First-principles data

| Formula | Method | d_min (film–substrate) [Å] | Interfacial dipole energy [eV] |
|---|---|---|---|
| trigonal La2O3(01-11) with a fcc Al(110) overlayer | r2SCAN+rVV10 | 1.81 | 2.03 |